Simulation summary

## GaAuMg2Se4 (#121), at 6 GPa
HSE06 results
volume change: -8.534 %

## Ga2InSb3 (#119), at 1 GPa
r2SCAN results
volume change: -1.879 %